Computed values

We ran PBEsol on rhombohedral ordered Sn₀.₅Ge₀.₅ [No. 160] ((0001)-plane biaxial strain: +1%) and found that its a is 4.355 angstrom, its c-axis lattice parameter is 53.37 angstrom, its ρ is 5.439 g/cm3, its mean nearest-neighbor separation is 2.613 angstrom, its minimum first-shell distance around Sn is 2.648 angstrom and its d_max from Sn to its first coordination shell is 2.824 angstrom.